tetragonal BO (space group I-42d) | HSE | calculated Eg (direct): 4.85 eV